* Cu2HgSiS4 in I-42m: DFT (LDA) electron effective mass 0.11 m_e
* BiRhI6 in C2: HSE06+D3(BJ) electron effective mass 0.96 m_e
* Cu2Ga2Se3Te in C2: DFT-r2SCAN electron effective mass 0.07 m_e
* HfPt3S6Se2 in P3m1: r2SCAN+D3(BJ) electron effective mass 0.63 m_e
* Y2C3N6 in C2/m: DFT-PBEsol electron effective mass 0.78 m_e
* GaPSiTe in P3m1: MGGAC (remark: doubtful) electron effective mass 0.31 m_e
* RbLi2OCl in P4/mmm: DFT-r2SCAN electron effective mass 0.50 m_e
* Sc2CdO4 in R3m: r2SCAN+D3(BJ)-ATM electron effective mass 0.50 m_e
* RbSrSbCl6 in P312: DFT-PBEsol electron effective mass 1.21 m_e
* In2Ga5AlP8 in P3m1: DFT-PBEsol electron effective mass 0.17 m_e
* Cd2HgZnTe4 in P3m1: DFT-r2SCAN electron effective mass 0.06 m_e
* In2Ga3P3Se3 in Pmm2: DFT-HSE06 electron effective mass 0.14 m_e
* ThCdNAs in R-3m: DFT-r2SCAN electron effective mass 0.34 m_e
* HHgCl3 in P-1: rVV10 electron effective mass 0.51 m_e
* Cd2Zn2SeTe3 in Cm: AM05 electron effective mass 0.07 m_e
* Ba2AuP in R3m: DFT-PBEsol electron effective mass 0.39 m_e
* SrScAgS3 in Cmcm: DFT-r2SCAN electron effective mass 0.88 m_e
* Ga2SeTe2 in Imm2: DFT (LDA) electron effective mass 0.27 m_e
* Tl3FBr2 in Immm: LDA (VWN) electron effective mass 0.31 m_e
* ScInN2 in P2/m: DFT-PBEsol electron effective mass 0.43 m_e
* Ba2SrW2O9 in R-3m: r2SCAN+D3(BJ) electron effective mass 0.97 m_e
* AgY2AsTe2 in I-4m2: r2SCAN+SOC electron effective mass 1.16 m_e
* RbCsMgBr3Cl in Imm2: vdW-DF2 electron effective mass 0.36 m_e
* LuGeTe3 in P-31m: LMBJ electron effective mass 0.40 m_e
* Ca2Ga4Se7S in Pm: DFT-PBEsol electron effective mass 0.36 m_e
* CsKAuP in P21/m: DFT-PBEsol (remark: doubtful) electron effective mass 0.33 m_e
* Rb2CrH5 in P4/mmm: HISS (remark: not the ground state; doubtful) electron effective mass 0.81 m_e
* BaMgS2 in Pmmn: vdW-DF3-opt1 electron effective mass 0.49 m_e
* MgAgInTe3 in Cm: HSE03 electron effective mass 0.13 m_e
* FrLiZnTeSe in C2221: DFT-r2SCAN electron effective mass 0.19 m_e
* ScMoN3 in Cmcm: DFT-PBEsol electron effective mass 0.69 m_e
* Li4AgI5 in R3m: DFT-r2SCAN electron effective mass 0.38 m_e